Computed values

## TiO2 [P3_121]
DD-r2SCANH results
theoretical energy band gap: 6.7 eV
expt.: TiO2 (phase not stated): band gap = 3.0 eV (bulk)

## TiVAs2 [P2_1/m]
GGA-PBEsol results
theoretical energy band gap: 0.0 eV

## Mg2CdFeSb8O24 [Pmmm]
r2SCAN+U results
theoretical energy band gap: 0.1 eV

## Li3La8Mn2Sb3O24 [P-1]
r2SCAN+U results
theoretical energy band gap: 1.9 eV

## Co5Ge [P2_1/m]
r²SCAN results
theoretical energy band gap: 0.0 eV

## Bi2CuInO6 [P-1]
HSE06+D3 results
theoretical energy band gap: 2.8 eV

## Ti6MnGe [P-4m2]
r²SCAN results
theoretical energy band gap: 0.0 eV

## NbO2F [Pc]
r²SCAN results
theoretical energy band gap: 2.7 eV
expt.: NbO2F (ReO3 type, Pm-3m): optical gap = 3.1 eV (diffuse reflectance)